RPBE run on NiPtGeSi (Pm, no. 6), +3% (100) biaxial strain finished: electronic density of states near the Fermi level (within about 0.2 eV) = 0.310 states/eV per atom
PBE+D3(BJ) run on arsenic triselenide (C2/m, no. 12), +2% (100) biaxial strain finished: largest Se–ligand distance in the first coordination shell = 3.038 Å, ε⊥ (normal to the (100) plane) = -1.150 %
PET-MAD-S 1.6 (machine-learned potential) run on indium arsenide (Immm, no. 71) finished: ΔEf = -0.14 eV/atom; vs measured: InAs (zincblende, F-43m): formation enthalpy -57.7 kJ/mol (300 K)
DFT (PBE) run on 6H-ZnS (P63mc), started as P63mc (form 2) finished: ΔEf = -0.82 eV/atom; vs measured: ZnS (sphalerite, F-43m): formation enthalpy -202.92 kJ/mol (298.15 K)
HSE06@PBE run on GaAlCs2S4 (C2, no. 5), +2.4% (001) biaxial strain finished: computed bandgap = 4.21 eV
HSE06@PBE run on BiSbTe3, sheet finished: computed minimum direct band gap = 1.413 eV
PBE0@PBE run on WMo3S8 (P-6m2), on the lattice of WMo3Se8 finished: computed bandgap = 1.65 eV
mBJ run on InCu2ScO4 (P2/m, no. 10), -0.5% (001) biaxial strain finished: computed bandgap = 1.45 eV
MACE-MPA-0 (machine-learned potential) run on Cd4SbB3O10 (Cm, no. 8), -1% (010) biaxial strain finished: volume per atom = 12.6 Å^3/atom
DFT-LDA run on CsMnCl3 (R-3m) (remark: not the ground state) finished: ΔEf = -1.73 eV/atom; vs measured: formation enthalpy -228.8 kcal/mol (CsMnCl3-I, rhombohedral, 298 K, solution calorimetry)
PET-OMat-S (machine-learned potential) run on B8NAs4Sb3 (P3m1, no. 156) finished: softest optical mode frequency at q = 0 (negative if unstable) = -306.9 cm^-1
PBE+D3(BJ) run on W4Se5Te3 (P3m1, no. 156) finished: lattice constant a = 3.354 Å, lattice constant c = 26.27 Å, volumetric mass density = 9.819 g/cm³, mean NN distance = 2.598 Å, d_min(Te–first shell) = 2.700 Å, largest Te–ligand distance in the first coordination shell = 2.708 Å